DFT results

According to HSE, a nearest-neighbor Vac(Si)–Vac(Si) pair in c-silicon (ground-state structure at each charge state q) has a relaxation volume in charge state +1 with the Fermi level at the valence band maximum of -24.5 Å3, a relaxation volume at charge +1, Fermi level at the bottom of the conduction band of -27.4 Å3, a minimum dE_f/dε over defect orientations for biaxial tensile strain in the (001) plane, q = +1, EF at the VBM of 99 meV/%, a largest (most positive) strain derivative of the formation energy among defect orientations, (001) biaxial tension, charge state +1, Fermi level at the valence band maximum of 369 meV/%, a dE_f/dε for uniaxial stress ∥ [110] (ε > 0 in tension, q = +1, EF = E_VBM, min. over orientations) of -2 meV/% and a max. dE_f/dε over orientations (uniaxial stress ∥ [110], tensile ε > 0, q = +1, EF = E_VBM) of 347 meV/%.
At the GGA-PBEsol level, Cu at the Σ5 (210)[001] symmetric tilt grain boundary in bcc Mo (1.13 solute atoms per nm²) (remark: the same calculation in r2SCAN missed its lab check) shows a segregation energy at the most stable site, relative to the most stable site in bulk Mo (negative = bound) of -0.99 eV.
At the CCSD(T)//ωB97X-D3(BJ) level, the gas-phase dissociation n-C5H12 → CH3CH2CH2CH2CH2 + H (parent molecule: pentane) (remark: not checked against measurements) shows a BDE(0 K) of 4.30 eV.
According to HSE06 on r²SCAN geometries, an O atom (bonded to 4 Zn; 3.04 Å from the defect) at interstitial H (charge +1; as a hydroxyl; nearest metals Zn at 2.3 Å, Zn at 2.4 Å, Zn at 2.5 Å, Zn at 2.7 Å and Zn at 2.7 Å) in amorphous oxide of Ga and Zn in the atomic ratio 1:5 (remark: such values missed their lab check; a learned potential made the glass; includes a lasting rearrangement of the glass; the sign means little, as η is near 1) has a ¹⁷O C_Q of -2.33 MHz.
According to HSE06 ΔSCF on r²SCAN+rVV10 geometries, a C atom (in C6H14NSi; bonded to 2 H and 2 C; one of 2 alike) of the adsorbed product of the step O-H* + SiMe3(NC4H8) → O-SiMe2(NC4H8)* + CH4 on amorphous SiO2 with 4.1 OH per nm² (coverage 0.69 per nm²) (remark: its lab check passed, but had no case like this; one small patch, and a learned potential made the glass; the surface is metastable, as it has a lower form; the product may have lower forms) has a C 1s BE (vs. E_vac of the adsorbate-free surface, one-point calibration to experiment) of 290.34 eV.
According to DD-RSH-CAM, the B(Sc) defect in C-type scandium oxide (Wyckoff 24d, CN = 6 (O), d_avg = 2.12 Å) has a nearest-neighbour distance dNN of B (neighbour: O), charge +4 of 1.38 Å, a distance of the B atom from the lattice site, charge +4 of 1.04 Å, a nearest-neighbour distance dNN of B (neighbour: O), charge +2 of 1.44 Å, a distance of the B atom from the lattice site, charge +2 of 0.80 Å, a nearest-neighbour distance dNN of B (neighbour: O), charge +1 of 1.39 Å and a distance of the B atom from the lattice site, charge +1 of 0.98 Å.
At the HISS level, the a-HfO₂/a-InGaZnO₄ interface system (interface (2)) (remark: one small model of the interface; the same calculation in HSE06 missed its lab check) shows a valence band offset, VBM of amorphous InGaZnO₄ minus VBM of amorphous HfO₂ of -0.62 eV and an E_CBM(a-HfO₂) − E_CBM(a-InGaZnO₄) of 3.42 eV.
At the DD-PBE0 level, a water interstitial (H2O or 2 OH) in a-InGaZnO₄ (low density, 5.24 g cm⁻³) (at a site beside a void where it rests at charge 0 as two hydroxyls, with O bonded to Zn at 2.10 Å, Zn at 2.25 Å, In at 2.26 Å, and O bonded to Ga at 1.93 Å, Zn at 1.95 Å) (remark: a learned potential made the glass; not checked against measurements, and a related check on crystals missed; one site in one model) shows a reaction energy for dissociation of the molecule into two hydroxyls of -0.08 eV.